{"compound": "bare Ru(0001) surface", "system": "reaction [C5H9O2]* + HfCl4 → Cl* + [C5H9O2]HfCl3* at a full inhibitor layer of pivalic acid (bound by tBuCOOH → C5H9O2* + ½ H2; 3.8 per nm²), cell footprint 1.57 nm²", "method": "r2SCAN+rVV10", "remark": "not checked against measurements; a product has no bond to the surface, and might desorb", "reaction energy from the separated reactants to the adsorbed products [eV]": -1.58}
{"compound": "the third transition state in the aqueous cleavage of the B-O bond of B(OH)2-OSi(OH)3 (a cluster model of borosilicate glass) by acid hydrolysis with H3O⁺", "system": "3 further explicit waters, etchant at 1 mol/L, associative path; at this point: B-O breaks and H transfer", "method": "B3LYP-D4/C-PCM", "B–O(leaving group) distance [angstrom]": 1.924, "modulus of the imaginary frequency ωi [cm-1]": 192}
{"compound": "lutetium rhodium boride LuRh3B2", "space_group": "P6/mmm", "system": "J ⟂ [11-20] within the (0001) surface plane, single crystal, Fuchs-Sondheimer-type diffuse surfaces with p = 0", "method": "r2SCAN + a Boltzmann size-effect model", "remark": "not checked against measurements; its bulk resistivity comes from a calculation that missed its lab check", "thin-film resistivity at 295 K and 5 nm thickness [μΩ·cm]": 144, "thin-film resistivity at 295 K and 10 nm thickness [μΩ·cm]": 116, "thin-film resistivity at 295 K and 20 nm thickness [μΩ·cm]": 102}
{"compound": "amorphous In-Ga-Zn oxide (In:Ga:Zn = 1:1:4)", "system": "O atom (bonded to 1 In and 2 Zn; 3.86 Å from the defect) at an O vacancy holding one H (charge +1; as H on metal; the missing O was bonded to 1 Ga and 2 Zn; nearest metals Ga at 1.7 Å, Zn at 1.9 Å, Zn at 2.9 Å, Ga at 3.4 Å and Zn at 3.4 Å)", "method": "HSE06 on r2SCAN geometries", "remark": "such values missed their lab check; a learned potential made the glass", "oxygen-17 quadrupolar coupling C_Q [MHz]": -3.39}
{"compound": "aqueous cleavage of the Ge-O bond of Ge(OH)3-OSiH3 (a cluster model of SiGe's oxide) by water (helped by NH3)", "system": "associative pathway, 3 additional explicit waters, etchant concentration 1 mol/L", "method": "r2SCAN-D4/SMD//B3LYP-D4", "remark": "this method missed its lab check", "ΔG‡ at 25 °C (maximum rise in G from the reactants or any prior minimum) [kJ/mol]": 29.2, "log10 of the per-bond transition state theory rate in s⁻¹ at 25 °C in 1 M etchant": 7.7}
{"compound": "ligand-exchange equilibrium [B(OH)4]⁻ + H4SiO4 ⇌ [B(H3SiO4)(OH)3]⁻ + H2O in water", "system": "ligand, in any protonation state: silicate", "method": "r2SCAN-D4/SMD//B3LYP-D4 with no outer waters", "remark": "not checked against measurements, and ωB97M-V/SMD's mean absolute error on binding constants is 8.1 log units", "log_10 K (25 °C)": 2.4}
{"compound": "low-density a-InGaZnO4 (ρ = 5.53 g/cm³)", "system": "Ga atom (with a share of the trapped electrons; neighbours O at 1.87 and 2.03 Å; nearest metal Zn at 2.53 Å; 3.81 Å from the defect) at interstitial H (charge -1; as a hydroxyl; nearest metals Ga at 2.2 Å, Zn at 2.4 Å, In at 2.7 Å, Ga at 2.8 Å and Zn at 2.9 Å)", "method": "HSE06 on r2SCAN geometries", "remark": "such values missed their lab check; a learned potential made the glass; metals trap two of the electrons, and in HSE06 such forms are almost never as stable as charge +1; includes a lasting rearrangement of the glass; the sign means little, as η is near 1", "⁷¹Ga C_Q [MHz]": 45.2, "EFG asymmetry parameter η": 0.98}
{"compound": "dissociative attachment process e + SiClBrI2 → Br + SiClI2⁻ in the gas phase", "method": "CCSD(T)//ωB97X-D3(BJ)", "remark": "not checked against measurements", "reaction threshold energy from thermochemistry at 0 K [eV]": 0.48}
{"compound": "monoclinic HfO2", "system": "V_O–Y_Hf pair, charge 0, spin 1/2, on the O site with 3 Hf at a mean 2.08 Å, about C1 symmetry, nucleus: O with 3 Hf at 2.04 to 2.18 Å, 3.73 Å from the atom with the most spin", "method": "DD-PBE0 on HSE06 geometries", "isotropic part of the ¹⁷O hyperfine tensor [MHz]": -8.81, "anisotropic ¹⁷O hyperfine coupling constant b (A∥ = a + 2b) [MHz]": -1.59, "CQ(¹⁷O) [MHz]": 1.17, "spin-up minus spin-down electron count in the atom's Voronoi cell [electrons]": 0.037}
{"compound": "surface reaction TiI4(ads) + AlH2(ads) → AlH2I(ads) + TiI3(ads) on Al-terminated Al3Ti(110)", "method": "rev-vdW-DF2", "remark": "this method puts whole depositions too far uphill", "energy change of the surface reaction, each species adsorbed on its own [eV]": -0.28}
{"compound": "[Sn(NH3)(OH)4(H2O)](aq)", "system": "distorted octahedral structure, 2S + 1 = 1", "method": "ωB97M-V/SMD//B3LYP-D4 with no outer waters", "partial charge on Sn from IAO population analysis [e]": 1.94, "intrinsic atomic orbital charge on the ammonia ligand [e]": 0.27, "IAO charge on the water ligand [e]": 0.16, "average OH ligand charge (IAO) [e]": -0.59, "most positive H atomic charge (IAO) [e]": 0.436}
{"compound": "Ta", "space_group": "Im-3m", "system": "sheared along [-1-11] on the (112) plane with hydrostatic pressure held at 4 GPa, remaining stresses relaxed, stress and strain referenced to the hydrostatically compressed crystal", "method": "r2SCAN", "remark": "past the first instability in r2SCAN", "ΔV/V0 at shear strain γ = 17.5% [%]": 0.8, "ΔV/V0 at shear strain γ = 19.3% [%]": 0.9, "ΔV/V0 at shear strain γ = 21% [%]": 1.0, "ΔV/V0 at shear strain γ = 22.8% [%]": 1.2, "ΔV/V0 at shear strain γ = 24.5% [%]": 1.3}
{"compound": "bare TiN(100) compared with a-Si3N4 terminated by 4.3 NH2 and 4.3 NH groups per nm²", "system": "initial uptake of RuO4 after the inhibitor butylamine (100 Pa; a full layer wherever it stays), precursor pressure of 10 Pa", "method": "transition-state theory on rev-vdW-DF2//r2SCAN+rVV10 (no better than guessing on published processes)", "remark": "this method missed its lab check on sticking probabilities; first steps on ideal surfaces, not a film's selectivity; one patch of a glass that a learned potential made; the slab has a lower form; this approach missed its lab check on selectivity; uptake on Si3N4 may be too low; uptake on TiN(100) is rough", "log10 of the uptake rate ratio, TiN(100) versus Si3N4, 150 °C": 9.5, "log10 of the uptake rate ratio, TiN(100) versus Si3N4, 250 °C": 9.0}
{"compound": "otherwise H-covered Si(001)-2×1", "system": "reaction GeH3* + H* → GeH2* + H2(g) (elimination from an adsorbed fragment; the group's H leaves with the other site's H) at neighbouring atoms of two dimers in one row (Si-GeH3 and Si-H), 2.36 nm² cell", "method": "r2SCAN+rVV10", "d(H–H) at the TS (bond formed) [angstrom]": 0.86, "d(Ge–H) at the TS (bond cleaved) [angstrom]": 2.36, "d(Si–H) at the TS (bond cleaved) [angstrom]": 1.82, "lower bound on ν_imag at the transition state [cm-1]": 839}
{"compound": "bare W(110) surface", "system": "reaction Hf(OtBu)4 → C16H35HfO4* + H* (by C-H scission; Hf(OtBu)4 = tetrakis(tert-butoxo)hafnium) at a full inhibitor layer of butanal (bound by butanal → C4H7O* + ½ H2; 4.0 per nm²), in-plane cell area 1.48 nm², pressure of the gas 10 Pa", "method": "transition-state theory on rev-vdW-DF2//r2SCAN+rVV10", "remark": "not checked against measurements; with estimated vibrations", "activation energy for reaction out of the adsorbed state from the Arrhenius equation at 250 °C [eV]": 2.39, "log10 of the rate constant from the adsorbed state in s⁻¹ at 250 °C": -13.3, "log10(k_rev/s⁻¹) at 250 °C": 7.3, "log10 of the reactive sticking probability at 250 °C": -29.4}
{"compound": "C", "space_group": "Fd-3m", "system": "Au migration by the interstitial mechanism, path: the lowest for long-range travel, charge -1", "method": "r2SCAN", "remark": "this method missed its lab check", "ΔVm (> 0 if the migration barrier rises under compression) [Å3]": 1.3, "dE_m/dε for in-plane biaxial strain, (001) plane (ε > 0 in tension, min. over orientations) [meV/%]": -119, "highest slope of migration energy vs. tensile biaxial strain in the (001) plane among hop orientations [meV/%]": -2, "minimum strain derivative of the migration barrier over orientations, uniaxial stress along [110] (tensile strain positive) [meV/%]": -442, "upper limit over orientations of the slope of hopping barrier versus tensile strain, uniaxial loading along [110] [meV/%]": 372}
{"compound": "rearranged form of fluorinated rutile TiO2(110), with terminal F and bridging F, after replacing 3.5 O per nm² by 2 F each", "system": "reaction O(surface) + F2(g) → 2 F(surface) + 1/2 O2(g), simulation cell with a 1.15 nm² cross-section parallel to the surface", "method": "rev-vdW-DF2//r2SCAN+rVV10", "remark": "not checked against measurements; a rebuilt layer, which a real surface needn't reach; sensitive to the slab's thickness", "ΔEr averaged over coverage from 0 to this value [eV]": -3.79}
{"compound": "H3O⁺-assisted cleavage of the Sn–O bond by HF in water for the Sn(OH)3-OSn(OH)3 cluster model of SnO2", "system": "pathway with the new ligand coordinating to the metal first, 3 additional explicit waters, preformed etchant complex at 1 mol/L", "method": "PBE0-D3(BJ)/SMD//B3LYP-D4", "remark": "this method missed its lab check; includes the metal's uptake of water; the metal may hold too few waters; forms with a further bridge, which can be much lower, were left out", "ΔG of the reactant complex vs. separated reactants (25 °C) [kJ/mol]": -79.3, "activation free energy from the separated reactants to the first transition state (Sn–F bond formation) at 25 °C [kJ/mol]": -55.7, "Gibbs free energy of the intermediate (bond intact, new non-water ligand on the metal) relative to the separated reactants at 25 °C [kJ/mol]": -118.6, "free energy of the second transition state (Sn–O bond breaking) relative to the isolated reactants at 25 °C [kJ/mol]": -77.2, "relative free energy of the product complex (PC) at 25 °C, with the sum of the isolated reactants set to zero [kJ/mol]": -93.1}
{"compound": "bare Mo(110)", "system": "reaction MoO2Cl2 → MoO2Cl* + Cl* at a full inhibitor layer of isopropanol (bound by iPrOH → C3H7O* + ½ H2; 3.9 per nm²), 1.54 nm² cell", "method": "rev-vdW-DF2//r2SCAN+rVV10", "remark": "not checked against measurements; the inhibitors move aside, over an unknown barrier", "reaction energy from the separated reactants to the adsorbed products [eV]": -3.84}
{"compound": "Co-segregated Ru(0001)/TaN(0001) coincidence interface, with TaN in the WC prototype and Ta-terminated", "system": "areal solute density 1/1.01 nm⁻², commensurate 16:13 surface cells, θ = 13.9°, ε(TaN) = 2.2%, 2.2%", "method": "r2SCAN", "remark": "this method missed its lab check; an idealized interface, with no sites tried inside the TaN; the host has moments that may be an artifact; the conductor would break within itself first", "ΔW_sep per solute atom (Rice-Wang), solute on the TaN fracture surface, negative for embrittlement [eV]": -0.12, "change in ideal work of separation per unit area on solute segregation, solute remaining on the TaN surface [J/m²]": -0.02}
{"compound": "ordered Hf0.5Zr0.5O2", "space_group": "Pc", "system": "N_i center, polar orthorhombic phase, Hf and Zr in alternate (001) planes, charge 0, spin 1/2, about C1 symmetry, nucleus: O with 2 Zr at 2.10 to 2.37 Å and 2 Hf at 2.13 to 2.21 Å, 2.64 Å from the atom with the most spin", "method": "HSE06", "isotropic part of the ¹⁷O hyperfine tensor [MHz]": -10.4, "anisotropic ¹⁷O hyperfine coupling constant b (A∥ = a + 2b) [MHz]": -3.07, "CQ(¹⁷O) [MHz]": -1.04, "EFG asymmetry parameter η": 0.20, "spin-up minus spin-down electron count in the atom's Voronoi cell [electrons]": 0.017, "s-orbital spin population in the atom's PAW sphere [electrons]": 0.001}
{"compound": "the reaction CHCHC* → CHCC* + H* on Al-terminated Al3Ta(110)", "method": "harmonic transition-state theory on optB88-vdW//rev-vdW-DF2", "remark": "the same calculation in rev-vdW-DF2 missed its lab check on barriers", "log10 kf(200 °C) in s⁻¹": -3.6, "log10 kf(300 °C) in s⁻¹": -0.7, "log10 kf(400 °C) in s⁻¹": 1.4, "common logarithm of the rate constant of the back reaction in s⁻¹ per site, at 300 °C and unit coverages": 1.1}
{"compound": "aqueous cleavage of the Ga-O bond of Ga(OH)2(H2O)-OSn(OH)3 (a cluster model of an oxide of In, Ga, Zn or Sn, such as IGZO or ITO) by oxalic acid", "system": "3 additional explicit waters, etchant concentration 1 mol/L, via initial coordination of the entering group to the metal", "method": "ωB97M-V/SMD//B3LYP-D4", "remark": "this method missed its lab check; the change with temperature is unreliable; the metal has fewer neighbors than in many solids, so may react far more easily than its film; the metal may hold too few waters; ωB97M-V's barriers on metals are below measured ones; forms with a further bridge, which can be much lower, were left out", "ΔG‡ at 80 °C (maximum rise in G from the reactants or any prior minimum) [kJ/mol]": 61.9, "log10 of the per-bond transition state theory rate in s⁻¹ at 80 °C in 1 M etchant": 3.7}
{"compound": "a-InGaO (In:Ga = 2:1)", "system": "O atom (bonded to 2 In and 1 Ga; 3.82 Å from the defect) at interstitial H (charge -1; as a hydroxyl; nearest metals Ga at 2.4 Å, In at 2.6 Å, In at 2.6 Å, Ga at 2.8 Å and In at 2.9 Å)", "method": "r2SCAN", "remark": "such values missed their lab check; a learned potential made the glass; metals trap two of the electrons, and in HSE06 such forms are almost never as stable as charge +1", "oxygen-17 quadrupolar coupling C_Q [MHz]": 4.42, "EFG asymmetry parameter η": 0.76}